orthorhombic Al2 Ca5 Sb6 (Pbam) | r²SCAN | band gap's slope at 300 K (by vibrations at a fixed lattice) -0.19 meV/K | band gap's zero point shift (by vibrations at a fixed lattice) -46 meV | band gap's shift at 300 K (by vibrations at a fixed lattice) -81 meV
orthorhombic erbium(III) sulfide (Pnma) | r²SCAN | vibrational free energy (50 K) 35 meV/atom | vibrational free energy (100 K) 32 meV/atom | vibrational free energy (200 K) 14 meV/atom | vibrational free energy (298 K) -13 meV/atom | vibrational free energy (600 K) -140 meV/atom | vibrational free energy (1000 K) -367 meV/atom
tetragonal O4 Pb1 Zr1 (I4$_{1}$md) | r²SCAN (remark: without LO-TO splitting) | highest zone-center phonon frequency 730 cm-1
orthorhombic N2 O3 Zr3 (Cmcm) | r²SCAN | Frohlich mass (hole) 1.2 m_e | Frohlich mass (electron) 1.3 m_e